Calculated properties

FrSeH [I4/m] / r2SCAN+rVV10 shifted to the HSE06 gap / E_onset (direct absorption, α = 1/μm) 3.81 eV / theoretical blueshift of the absorption onset from the bandgap 0.09 eV / E_onset (direct absorption, α = 10/μm) 4.33 eV / α_direct at λ = 589 nm 0.00 per μm / ideal solar cell efficiency η (thickness L = 0.5 μm, direct absorption) 0.3 %
K3Pr(PO4)2 [P21/m] / r2SCAN shifted to the HSE06 gap (remark: 4f levels left out) / E_onset (direct absorption, α = 1/μm) 6.90 eV / theoretical blueshift of the absorption onset from the bandgap 0.26 eV / E_onset (direct absorption, α = 10/μm) 7.41 eV / α_direct at λ = 589 nm 0.00 per μm / ideal solar cell efficiency η (thickness L = 0.5 μm, direct absorption) 0.0 %
MnSrLi2Br6 [R3] / r2SCAN+U+rVV10 shifted to the HSE06 gap / E_onset (direct absorption, α = 1/μm) 5.50 eV / theoretical blueshift of the absorption onset from the bandgap 0.42 eV / E_onset (direct absorption, α = 10/μm) 5.63 eV / α_direct at λ = 589 nm 0.00 per μm / ideal solar cell efficiency η (thickness L = 0.5 μm, direct absorption) 0.0 %
SrRb2I2Cl2 [I4/mmm] / r2SCAN+rVV10 shifted to the HSE06 gap / E_onset (direct absorption, α = 1/μm) 4.99 eV / theoretical blueshift of the absorption onset from the bandgap 0.04 eV / E_onset (direct absorption, α = 10/μm) 5.90 eV / α_direct at λ = 589 nm 0.00 per μm / ideal solar cell efficiency η (thickness L = 0.5 μm, direct absorption) 0.0 %
C14H28Eu2N4O24 [P-1] / r2SCAN+rVV10 shifted to the HSE06 gap / E_onset (direct absorption, α = 1/μm) 3.34 eV / theoretical blueshift of the absorption onset from the bandgap 0.13 eV / E_onset (direct absorption, α = 10/μm) 5.91 eV / α_direct at λ = 589 nm 0.00 per μm / ideal solar cell efficiency η (thickness L = 0.5 μm, direct absorption) 1.7 %
HoLiF4 [I4_1/a] / r2SCAN shifted to the HSE06 gap (remark: 4f levels left out) / E_onset (direct absorption, α = 1/μm) 10.31 eV / theoretical blueshift of the absorption onset from the bandgap 0.03 eV / E_onset (direct absorption, α = 10/μm) 10.80 eV / α_direct at λ = 589 nm 0.00 per μm / ideal solar cell efficiency η (thickness L = 0.5 μm, direct absorption) 0.0 %
WZrCaO6 [P-31c] / r2SCAN shifted to the HSE06 gap / E_onset (direct absorption, α = 1/μm) 5.05 eV / theoretical blueshift of the absorption onset from the bandgap 0.03 eV / E_onset (direct absorption, α = 10/μm) 5.17 eV / α_direct at λ = 589 nm 0.00 per μm / ideal solar cell efficiency η (thickness L = 0.5 μm, direct absorption) 0.0 %
C14H11ClN2OS [P-1] / r2SCAN+rVV10 shifted to the HSE06 gap / E_onset (direct absorption, α = 1/μm) 3.27 eV / theoretical blueshift of the absorption onset from the bandgap 0.04 eV / E_onset (direct absorption, α = 10/μm) 3.34 eV / α_direct at λ = 589 nm 0.00 per μm / ideal solar cell efficiency η (thickness L = 0.5 μm, direct absorption) 2.5 %
C3H9AlCl3P [P2_1/m] / r2SCAN+rVV10 shifted to the HSE06 gap / E_onset (direct absorption, α = 1/μm) 7.16 eV / theoretical blueshift of the absorption onset from the bandgap 0.37 eV / E_onset (direct absorption, α = 10/μm) 7.18 eV / α_direct at λ = 589 nm 0.00 per μm / ideal solar cell efficiency η (thickness L = 0.5 μm, direct absorption) 0.0 %
GaNH3F3 [Aem2] / r2SCAN+rVV10 shifted to the HSE06 gap / E_onset (direct absorption, α = 1/μm) 7.89 eV / theoretical blueshift of the absorption onset from the bandgap 0.21 eV / E_onset (direct absorption, α = 10/μm) 8.55 eV / α_direct at λ = 589 nm 0.00 per μm / ideal solar cell efficiency η (thickness L = 0.5 μm, direct absorption) 0.0 %
TiK2Br2Cl4 [I4/mmm] / r2SCAN+rVV10 shifted to the HSE06 gap / E_onset (direct absorption, α = 1/μm) 3.09 eV / theoretical blueshift of the absorption onset from the bandgap 0.13 eV / E_onset (direct absorption, α = 10/μm) 3.32 eV / α_direct at λ = 589 nm 0.00 per μm / ideal solar cell efficiency η (thickness L = 0.5 μm, direct absorption) 3.8 %
LiFeSO5H [P2_1/c] / r2SCAN+U shifted to the HSE06 gap / E_onset (direct absorption, α = 1/μm) 4.45 eV / theoretical blueshift of the absorption onset from the bandgap 0.27 eV / E_onset (direct absorption, α = 10/μm) 7.01 eV / α_direct at λ = 589 nm 0.00 per μm / ideal solar cell efficiency η (thickness L = 0.5 μm, direct absorption) 0.0 %
CaLu2O4 [Cmcm] / r2SCAN shifted to the HSE06 gap / E_onset (direct absorption, α = 1/μm) 5.31 eV / theoretical blueshift of the absorption onset from the bandgap 0.56 eV / E_onset (direct absorption, α = 10/μm) 5.80 eV / α_direct at λ = 589 nm 0.00 per μm / ideal solar cell efficiency η (thickness L = 0.5 μm, direct absorption) 0.0 %
PbTl2K2Cl6 [C2/m] / r2SCAN+rVV10 shifted to the HSE06 gap / E_onset (direct absorption, α = 1/μm) 4.25 eV / theoretical blueshift of the absorption onset from the bandgap 0.12 eV / E_onset (direct absorption, α = 10/μm) 4.53 eV / α_direct at λ = 589 nm 0.00 per μm / ideal solar cell efficiency η (thickness L = 0.5 μm, direct absorption) 0.0 %
AlPb2NaF8 [P-1] / r2SCAN shifted to the HSE06 gap / E_onset (direct absorption, α = 1/μm) 6.21 eV / theoretical blueshift of the absorption onset from the bandgap 0.16 eV / E_onset (direct absorption, α = 10/μm) 6.52 eV / α_direct at λ = 589 nm 0.00 per μm / ideal solar cell efficiency η (thickness L = 0.5 μm, direct absorption) 0.0 %
KMoP2O7 [P21/c] / r2SCAN+U shifted to the HSE06 gap / E_onset (direct absorption, α = 1/μm) 4.23 eV / theoretical blueshift of the absorption onset from the bandgap 0.09 eV / E_onset (direct absorption, α = 10/μm) 6.06 eV / α_direct at λ = 589 nm 0.00 per μm / ideal solar cell efficiency η (thickness L = 0.5 μm, direct absorption) 0.0 %